Computed values

1. unsupported 8-cation-layer HfO$_2$ (112) slab cleaved from the tetragonal P42/nmc phase, top and bottom surfaces each with 5 H$_2$O added per 36 Å², Miller indices of the 3.6 × 3.6 × 5.2 Å cell: LDA on r²SCAN+rVV10 geometries (remark: not checked against measurements; the film left that phase as it relaxed, and what it became depends on the search; some molecules are loosely bound and turn easily; sensitive to the arrangement of H) absolute difference in E$_{vac}$ between the top and bottom surfaces 0.01 eV
2. freestanding (100)-oriented monoclinic ZrO$_2$ (P21/c) thin film with a thickness of 6 cation layers, H$_2$O adsorbed on both faces, 1 per 28 Å² on each: r²SCAN on r²SCAN+rVV10 geometries (remark: not checked against measurements; sensitive to the arrangement of H) absolute difference in E$_{vac}$ between the top and bottom surfaces 0.00 eV
3. a free-standing (001) film of 6 cation layers cut from antipolar orthorhombic (Pbca) Hf0.5Zr0.5O2, indexed on a 10.0 × 5.2 × 5.1 Å cell, Hf and Zr in alternate planes, with 2 H2O taken up on each face per 53 Å² cell: r²SCAN on r²SCAN+rVV10 geometries (remark: not checked against measurements; sensitive to the arrangement of H) absolute difference in E$_{vac}$ between the top and bottom surfaces 0.00 eV